Simulation summary

With PBEsol, we obtain for the MgZn₄Se₄Te (100) surface (Imm2, #44) (8.2 Å thick layer) an ionization energy of 5.4 eV. Calculations on a 2D form of Sn₂HfF₈ (C2/m, #12) (2-layer) with HISS yield an ionization energy of 7.5 eV. With HSE06, we obtain for the MgZn₃O₄ (110) surface (Cmcm, #63) (11.0 Å thick layer) an ionization energy of 6.4 eV. Calculations on an O_N center in a sheet of AlB₂N₃ (doped with 16.7% oxygen) with TASK (remark: doubtful) yield an ionization energy of 4.1 eV. With HSE06, we obtain for the Pb₂Ti₃O₈ (110) surface (C2/m, #12) (10.6 Å thick layer) an ionization energy of 6.2 eV. Calculations on a thin film exposing the (100) face of SrTiN₂ (ca. 10 Å thick) with LDA yield an ionization energy of 3.7 eV. With rev-vdW-DF2, we obtain for a 2D form of Sb₄S₃Se₃ (Pmc2₁, #26) (1L nanosheet) (remark: doubtful) an ionization energy of 5.7 eV. With r²SCAN-L, we obtain for a 2D form of CuSe₂Cl (P2₁/c, #14) (5-layer) an ionization energy of 5.6 eV. With HSE06, we obtain for the LuSeO₃F (010) surface (P2₁/m, #11) (10.3 Å thick layer) an ionization energy of 7.6 eV. With HSEsol, we obtain for a (010) film of BeZnS2 (about 7 Å thick ({110} on the underlying cubic axes)) an ionization energy of 7.0 eV. With HSE06, we obtain for the CdZn₄S₃Te₂ (010) surface (Imm2, #44) (8.1 Å thick layer) an ionization energy of 5.4 eV. With HISS, we obtain for the AgH₃NBr (010) surface (P2₁/m, #11) (11.8 Å thick layer) an ionization energy of 6.4 eV. Calculations on the Sr₂SnO₄ (110) surface (Cmce, #64) (5.2 Å thick layer) with PBEsol yield an ionization energy of 4.5 eV. Calculations on the Cs₂TlAs (010) surface (P2₁/m, #11) (9.9 Å thick layer) with HSE06 yield an ionization energy of 2.5 eV. Calculations on the InAl₃PAs₃ (112̄0) surface (P3m1, #156) (6.1 Å thick layer) with N12 yield an ionization energy of 5.2 eV. Calculations on the InHBr (001) surface (C2/m, #12) (8.9 Å thick layer) with HSE06 yield an ionization energy of 5.7 eV. With r²SCAN+D4, we obtain for the SrZnOTe (112̄0) surface (P6₃mc, #186) (4.2 Å thick layer) an ionization energy of 5.1 eV. With HSE06, we obtain for a Bi_Se center in a sheet of Ga₂SeS (1/8 substitution) (remark: doubtful) an ionization energy of 6.0 eV. Calculations on a thin film exposing the (010) face of Li₂PbO₃ (ca. 14 Å thick, outermost lead exchanged for tin) with PBEsol yield an ionization energy of 5.9 eV. With PBEsol, we obtain for the (010) surface of Mg2Ta2O7 (P-1) (5.1 Å film) an ionization energy of 6.9 eV. Calculations on the KZnP (112̄0) surface (P6₃/mmc, #194) (6.1 Å thick layer) with r²SCAN+rVV10 yield an ionization energy of 4.1 eV. Calculations on the Ba₂PbF₆ (100) surface (Immm, #71) (8.6 Å thick layer) with N12 yield an ionization energy of 5.9 eV. Calculations on the (10-10) surface of Na3Ba3As2Bi (P-62m) (14.2 Å film) with HISS+SOC yield an ionization energy of 2.2 eV. With PBEsol, we obtain for a sheet of MgSnAt4 an ionization energy of 5.2 eV.